First-principles data

| compound | symmetry | theory | stiffness matrix element C33 [GPa] | stiffness matrix element C44 [GPa] | Poisson's ratio (Hill) | polycrystalline longitudinal sound velocity [km/s] | isotropic aggregate VS [km/s] | θD^el [K] |
|---|---|---|---|---|---|---|---|---|
| Al3In2N5 | R-3m | GGA-PBE | 479.9 | 119.8 | 0.236 | 7.905 | 4.646 | 705.7 |